At the r2SCAN+D3(BJ) level, rhombohedral scandium(III) iodide (space group #148) shows a calculated band gap E<sub>g</sub> of 2.37 eV. According to DD-r2SCANH+SOC, triclinic BiPbPO<sub>5</sub> (space group #2) has a calculated band gap E<sub>g</sub> of 5.44 eV. At the v2-sregTM level, orthorhombic In<sub>2</sub>ZnSe<sub>2</sub>S<sub>2</sub> (space group #35) shows a calculated band gap E<sub>g</sub> of 1.34 eV. At the hybrid DFT (HSE06) level, In3Ga2N2Sb3 (space group C2) shows a calculated band gap E<sub>g</sub> of 0.00 eV. At the PBEsol+DMFT level, tetragonal Ti<sub>3</sub>Se (1 0 0) (space group #82) (film thickness 10.1 Å) shows a calculated band gap E<sub>g</sub> of 0.00 eV. At the hybrid DFT (HSE06) level, orthorhombic iridium(IV) fluoride (1 0 0) (space group #43) (film thickness 9.4 Å) shows a calculated band gap E<sub>g</sub> of 0.71 eV. At the hybrid DFT (HSE06) level, orthorhombic CZGeSe (space group #42) shows a calculated band gap E<sub>g</sub> of 0.86 eV. As measured, Cu2ZnGeSe4 (tetragonal) has a band gap of 1.63 eV. According to hybrid DFT (HSE06), orthorhombic BiLi<sub>3</sub>O<sub>4</sub> (space group #69) has a calculated band gap E<sub>g</sub> of 2.50 eV. According to r2SCAN+rVV10, orthorhombic Ti<sub>5</sub>Si (1 0 0) (space group #65) (film thickness 7.8 Å) has a calculated band gap E<sub>g</sub> of 0.00 eV. At the SG4 level, the (100) surface of Sc2Zn2Al (space group P4/mbm) (10.1 Å film) shows a calculated band gap E<sub>g</sub> of 0.00 eV. At the hybrid DFT (HSE06) level, tetragonal Al<sub>2</sub>Zn<sub>2</sub>Ca (1 0 0) (space group #139) (film thickness 6.1 Å) shows a calculated band gap E<sub>g</sub> of 0.00 eV. According to MVS, Pb3SnTeSSe2 (space group C2/m) has a calculated band gap E<sub>g</sub> of 0.39 eV. According to DFT (r2SCAN), tetragonal ZnPtIrZr (1 0 0) (space group #119) (film thickness 10.2 Å) has a calculated band gap E<sub>g</sub> of 0.00 eV. At the HSEsol+SOC level, triclinic Al<sub>2</sub>Ni<sub>4</sub>Si<sub>5</sub>Ge (space group #1) shows a calculated band gap E<sub>g</sub> of 0.00 eV. According to DFT-LDA, monoclinic Mo<sub>2</sub>As<sub>3</sub> (space group #12) has a calculated band gap E<sub>g</sub> of 0.00 eV. According to vdW-DF3-opt1, tetragonal CuNiV<sub>2</sub> (1 1 0) (space group #123) (film thickness 8.8 Å) has a calculated band gap E<sub>g</sub> of 0.00 eV.